Calculated properties

Compound	System	Theory	Shortest centre–ligand Y–C bond distance [angstrom]	Longest Y(center)–C(ligand) distance [angstrom]	Y–S interatomic distance [angstrom]	θ(Cp-Y-Cp) [degrees]	∠(Cp–Y–S)_min [degrees]	Greatest angle between the Y–Cp and Y–S vectors [degrees]
gaseous YCp2(SH)⁺	doublet, cation of: bis(cyclopentadienyl)(sulfanyl)yttrium	ωB97X-D3(BJ)	2.556	2.640	2.670	138	92	129